* α-cristobalite SiO2(101) with 4.9 single silanols per nm², band of the Hf-O stretch of O bonded to Hf and La (mixed with the motion of the slab's own bonds; one mode per cell) at the reacting site after the step La-O-H* + Hf(NMe2)4 → La-O-Hf(NMe2)3* + HNMe2 (earlier: LaCp3 binds at O-H and loses Cp as CpH, then H2O replaces the grafted group's Cp with OH, releasing CpH (twice)), 1.6 nm² cell: r²SCAN+rVV10 (remark: other bonds also changed, which the equation doesn't show; the product may have lower forms) mean length of the bonds involved in the stretch 1.887 Å, Cartesian spring constant between the bonded atoms along the internuclear axis 26.9 eV/Å²